Calculated properties

We ran r2SCAN+rVV10 on orthorhombic At1 Br5 Cs2 Nb1 in No. 42 and found that its mean Bader charge (Cs) is 0.85 e, its mean Bader charge (Nb) is 1.90 e, its mean Bader charge (At) is -0.49 e and its mean Bader charge (Br) is -0.62 e.